Calculated properties

Formula, Space group, Case, Theory, Remark, Result
aqueous cleavage of the Ge-F bond of [GeF5-F]²⁻ by water (helped by HF), -, "explicit solvation by 3 extra waters, 1 molar etchant, dissociative channel", r²SCAN-D4/SMD//B3LYP-D4, this method missed its lab check; continuum solvation is poor at so high a charge, "ΔG‡(25 °C, largest rise from reactants or any earlier minimum) 76.9 kJ mol⁻¹; log10 of the Eyring rate constant per bond (s⁻¹) at 25 °C and 1 M etchant -0.7"
gas-phase reaction SiCl3(NEt2) → SiCl2(NEt2) + Cl, -, -, ωB97M-V//PBE0-D3(BJ), -, "bond-breaking enthalpy at 298 K 470.5 kJ mol⁻¹; free energy change ΔG for the reaction at 298 K, 1 bar 428 kJ mol⁻¹; free energy change ΔG for the reaction at 500 K, 1 bar 398 kJ mol⁻¹; free energy change ΔG for the reaction at 700 K, 1 bar 368 kJ mol⁻¹"
bare Mo(110), -, "C atom (in C12H11Mo; bonded to H and 2 C, and to Mo of the surface) of reacted Mo(C6H6)2 (split into C12H11Mo (on Mo) and H (on Mo)), coverage 0.89 per nm²", r²SCAN+rVV10, other products may be lower, carbon–hydrogen bond length 1.09 angstrom; shortest C–C bond length 1.44 angstrom; longest C–C bond 1.45 angstrom; adsorbate–surface C–Mo bond length 2.40 angstrom; z coordinate relative to the highest non-hydrogen atom of the slab without adsorbate 2.5 angstrom
quartz (silicon(IV) oxide), No. 154, "Va_{O}-Mg_{Si}, charge +1, spin 1/2, about C1 symmetry, nucleus: O with 1 Si at 1.57 Å and 1 Mg at 1.80 Å, 2.82 Å from the atom with the most spin", PBEsol on HSE06 geometries, "HSE06, which gave the structure, may spread the hole too far", "isotropic ¹⁷O hyperfine constant A_iso -11.4 MHz; oxygen-17 anisotropic hyperfine constant b, defined by A∥ = a + 2b -21.2 MHz; ¹⁷O CQ -1.91 MHz; atomic spin population (Voronoi partitioning) 0.145 electrons"
reaction Ru(Me-amd)2(CO)2* → Ru(Me-amd)2(CO)* + CO* on Ru(10-15), -, "Me-amd: N,N'-dimethylacetamidinate", rev-vdW-DF2, DFT didn't follow the whole path, "breaking Ru-C bond distance at the TS 3.23 angstrom; absolute value of the transition-state imaginary frequency, frozen slab 101 cm^-1; total net Bader charge of the adsorbed species in the TS geometry -1.13 e; ZPVE correction to the forward barrier height -0.02 eV"
cyclo[CH(SiH)CHCHCHCH]* → C5H5* + SiH* on the Si-terminated IrSi(011) surface (b < a < c), -, -, optB88-vdW//rev-vdW-DF2, not checked against measurements, reaction energy for separately adsorbed reactants and products 0.35 eV
a single Ru adatom on Co(0001) with Zn in a quarter of its top layer, -, -, RPBE, the added element's arrangement is assumed, energy change on swapping places with a surface atom -1.076 eV
hydroxylated m-ZrO2(-111) slab with 4.5 bridge-bonded OH per nm² of surface, -, "surface O atom (bonded to Zr, and to Zr of the adsorbate; accepting an H bond from O; 0.4 Å above the adsorbate-free surface's top heavy atom) beside the adsorbed product of the step O-Zr(NEtMe)3* + H2O → O-Zr(NEtMe)2(OH)* + HNEtMe (earlier: Zr(NEtMe)4 binds at O-H and loses NEtMe as HNEtMe), surface concentration Γ = 0.75 nm⁻²", PBEsol ΔSCF on r²SCAN+rVV10 geometries, "its lab check passed, but had no case like this; the product may have lower forms", "O 1s BE (vs. E_vac of the adsorbate-free surface, one-point calibration to experiment) 534.63 eV; O 1s relative binding energy (substrate line set to zero) -0.20 eV"